Simulation summary

Calculations on monoclinic Au1 La1 O1 S2 in P2$_1$, #4 with DFT (PBEsol) yield a computed VBM–CBM gap of 1.17 eV. Calculations on monoclinic Al1 As2 Ga2 In1 P2 in Cm, #8 with mTASK yield a computed VBM–CBM gap of 2.03 eV. With HSE06 hybrid DFT, we obtain for tetragonal Al1 Rh1 Zn2 in I$\bar{4}$m2, #119 a B$_0$ of 144 GPa. With r2SCAN meta-GGA, we obtain for half-Heusler LuNiSb in F$\bar{4}$3m, #216 (remark: without LO-TO splitting) a top zone-centre optical mode of 190 cm⁻¹. With mBEEF, we obtain for HfTiNbAu in P4mm an atomic volume of 17.8 Å³ per atom. With DFT (PBEsol), we obtain for Ga5AlPSb5 in P3m1 (on the lattice of Ga5AlPAs5) an average DOS within approximately ±0.4 eV of the Fermi level of 0.079 states/eV per atom. With rVV10, we obtain for trigonal Nb2 S2 Se4 W1 in P3m1, #156 a B$_0$ of 46 GPa. Calculations on trigonal Hf1 S4 Se2 Sn2 in P$\bar{3}$m1, #164 with BEEF-vdW yield a direction-averaged hole mass m$_h$ (harmonic mean) of 0.492 m₀. Calculations on PtPdIn in C2/m with r2SCAN meta-GGA yield an atomic volume of 16.6 Å³ per atom. Calculations on tetragonal Ag1 Al1 in P4/nmm, #129 with optB88-vdW yield an average DOS within approximately ±0.4 eV of the Fermi level of 0.245 states/eV per atom. Calculations on cubic Al1 Mo1 Ni1 Ru1 in F$\bar{4}$3m, #216 with HISS (remark: doubtful) yield an atomic volume of 13.5 Å³ per atom. Calculations on delafossite copper indium oxide in R$\bar{3}$m, #166 (+0.5% uniaxial strain parallel to [0001]) with r2SCAN meta-GGA yield an average lateral strain of -0.202 %.